First-principles data

| Formula | Symmetry | Case | Functional | Result |
|---|---|---|---|---|
| molybdenum (Mo) | Im-3m | Ni-C pair (Ni on Mo's site and interstitial C), supercell of 108 sites, pair distance 3.59 Å, 2 shared host neighbours, C with 6 neighbouring Mo | r2SCAN meta-GGA | change in relaxation volume upon pair formation 0.1 Å³; max. displacement of a matrix atom 0.39 Å; net Bader charge of nickel -0.42 e; shortest Ni-Mo interatomic distance 2.67 Å; displacement of Ni from the ideal lattice site 0.10 Å; net Bader charge of carbon -1.50 e |
| Ru | P63/mmc | Cu-C pair (Cu on Ru's site and interstitial C), 96-site supercell, 3.31 Å apart, sharing 3 host neighbours, C beside 6 Ru | r2SCAN meta-GGA | change in relaxation volume upon pair formation -0.1 Å³; max. displacement of a matrix atom 0.12 Å; net Bader charge of copper 0.07 e; shortest Cu-Ru interatomic distance 2.63 Å; displacement of Cu from the ideal lattice site 0.03 Å; net Bader charge of carbon -0.84 e |